First-principles data

Task: estimate the r²SCAN+SOC result for TiNbWAg in Pmmm (on the lattice of TiNbWRu).
Answer: computed E$_g$ 0.00 eV

Q: What does HLE17 give for Mg$_2$ZnO$_3$ in I4/mmm (+2.4% strain along [110], no Poisson relaxation)?
A: The computed min. direct gap is 3.968 eV.

Task: estimate the r²SCAN result for Ba$_2$SrZrAl$_2$O$_9$ in P-3m1.
Answer: computed E$_g$ 0.00 eV

Task: estimate the GGA-PBEsol result for Pt2AuCu in P4/mmm.
Answer: elastic tensor component C$_{13}$ 200.3 GPa, elastic tensor component C$_{33}$ 254.7 GPa, elastic tensor component C$_{44}$ 66.12 GPa, ħω_p (directional average) 6.739 eV, intraband plasma energy for polarisation parallel to the basal plane 7.006 eV and c-axis unscreened plasma energy 6.170 eV

Q: What does MACE-MPA-0+D3(BJ) (machine-learned potential) give for AsSBr in P2$_1$/m?
A: The lowest q = 0 optical phonon frequency ν$_{opt}$ (minus sign if imaginary) is 20.09 1/cm.

Q: What does evGW0@r²SCAN give for Sr$_2$ZnO$_3$ in Immm?
A: The computed E$_g$ is 4.06 eV.

Task: estimate the EAM (force field) result for Ti$_2$WAl in Fm-3m.
Answer: volume 17.6 Å^3/atom

Q: What does rSCAN give for half-Heusler NbRuSb?
A: The computed min. direct gap is 1.732 eV.